Formula; Space group; Case; experiment; Method; Result
Mg2 Ni1 Y1; Cmcm; -; -; DFT-PBE; "mass per unit volume 3.90 g/cm^3; E_hull (compound itself excluded from the hull) 1 meV/atom; cohesive energy per atom 3.23 eV per atom; density of states at the Fermi level 0.64 per eV per atom"
Li2 Mn1 Ni1 O4; P2/c; -; -; r2SCAN+U; mass per unit volume 4.73 g/cm^3
Ti2CS; P63/mmc; -; density = 4.62 g/cm³ (theoretical density from lattice parameters); DFT-PBE; "mass per unit volume 4.64 g/cm^3; E_hull (compound itself excluded from the hull) -112 meV/atom; cohesive energy per atom 6.64 eV per atom; density of states at the Fermi level 0.24 per eV per atom"
3R-copper indium oxide; -; -; -; DFT-PBE; "mass per unit volume 6.14 g/cm^3; E_hull (compound itself excluded from the hull) 6 meV/atom; cohesive energy per atom 4.14 eV per atom"
N2 Na1 P1; Pna2₁; -; -; DFT-r2SCAN; "mass per unit volume 3.15 g/cm^3; E_hull (compound itself excluded from the hull) 19 meV/atom; cohesive energy per atom 4.30 eV per atom"
Cu1 Li1 Si1; P6₃/mmc; -; -; DFT-r2SCAN; "mass per unit volume 4.25 g/cm^3; E_hull (compound itself excluded from the hull) 67 meV/atom; cohesive energy per atom 3.53 eV per atom; density of states at the Fermi level 0.24 per eV per atom"
CaCoSi; P4/nmm; no spin; -; DFT-r2SCAN; "mass per unit volume 3.68 g/cm^3; cohesive energy per atom 4.30 eV per atom; density of states at the Fermi level 0.46 per eV per atom"
Al1 B4 Lu1; Cmmm; -; -; DFT-r2SCAN; "mass per unit volume 6.95 g/cm^3; E_hull (compound itself excluded from the hull) -39 meV/atom; cohesive energy per atom 5.98 eV per atom; density of states at the Fermi level 0.11 per eV per atom"
Au1 Br1 Te2; Cmcm; -; -; r2SCAN+D4; "mass per unit volume 7.69 g/cm^3; E_hull (compound itself excluded from the hull) -41 meV/atom; density of states at the Fermi level 0.08 per eV per atom"
metaboric acid; Cc; -; HBO2 (cubic, P-43n): density = 2.487 g/cm³ (single crystal); r2SCAN+rVV10; "mass per unit volume 2.70 g/cm^3; E_hull (compound itself excluded from the hull) 47 meV/atom; cohesive energy per atom 5.57 eV per atom"
Cr1 Ni1 Rh1; Cmmm; -; -; DFT-r2SCAN; "mass per unit volume 9.41 g/cm^3; E_hull (compound itself excluded from the hull) 40 meV/atom; cohesive energy per atom 4.59 eV per atom; density of states at the Fermi level 1.11 per eV per atom"
BGGSe; P1; -; BaGa2GeSe6 (trigonal, R3): density = 5.201 g/cm³ (calculated from lattice parameters, X-ray); DFT-PBEsol; mass per unit volume 5.23 g/cm^3